First-principles data

Calculations on tetragonal N1 Ti1 (space group I4/mmm, #139) with r2SCAN meta-GGA yield a density of states within about 0.4 eV of the Fermi level of 0.411 states/eV per atom.

With rVV10, we obtain for orthorhombic C5H3I2N (space group Fmm2, #42) (at a pressure of 3 GPa) a mean electron mass of 0.75 electron masses.

With WC, we obtain for trigonal C1 Ga2 Ge1 Hf4 (space group P-3m1, #164) a density of states within about 0.2 eV of the Fermi level of 0.627 states/eV per atom.

Calculations on rhombohedral La1 Rb1 S2 (space group R-3m, #166) with GGA-PBEsol yield a lowest optical phonon at the zone centre (negative if imaginary) of 68.92 cm⁻¹, a mean electronic relative permittivity of 4.825, a long-wavelength refractive index (mean over directions) of 2.196 and a birefringence (extraordinary less ordinary index) of -0.273.

Calculations on tetragonal Mn3 Nb1 Ti2 (space group P4/mmm, #123) ([001] axis strained uniaxially by -1.5%) with r2SCAN meta-GGA yield a mean transverse strain of 0.363 %.

With HSE06 hybrid DFT, we obtain for hexagonal Ba1 Bi1 Li1 (space group P63/mmc, #194) (+3.6% shear deformation between [0001] and [1-100]) a theoretical smallest direct gap of 1.125 eV, a hole mass (harmonic mean over directions) of 0.180 m_e, an energy relative to the unstrained cell of 2.714 meV/atom and a shear stress of 0.886 GPa.

With GGA-PBEsol, we obtain for rhombohedral C2 Cr2 Hf1 (space group R-3m, #166) a volume of 10.7 Å³ per atom.

With rVV10, we obtain for monoclinic As1 Cd1 I1 (space group P21/m, #11) (with the lattice vectors of CdSbI) a mean distance to the nearest neighbour of 2.783 Å and a mean distance from the As site to its 4 nearest neighbours of 2.730 Å.

Calculations on orthorhombic Ca1 Sn2 Te3 (space group Immm, #71) with MACE-MPA-0 (machine-learned potential) yield a lowest optical phonon at the zone centre (negative if imaginary) of 20.99 cm⁻¹.

Calculations on In5Ga3As8 (space group Pmm2) (Pmm2 order with 38% unlike pairs) with SevenNet-l3i5 (machine-learned potential) yield an elastic Debye temperature of 235.9 K.

Calculations on tetragonal Au4 Cd3 La1 (space group P4/mmm, #123) (with the lattice vectors of LaAu4Al3) with r2SCAN meta-GGA yield a mean distance to the nearest neighbour of 2.682 Å and a mean distance from the Cd site to its first shell of neighbours of 2.615 Å.

Calculations on tetragonal Ge1 Hf2 O8 Si1 (space group I-4, #82) (under biaxial strain of +1% in the (001) plane) with r2SCAN meta-GGA yield a volume of 10.1 Å³ per atom.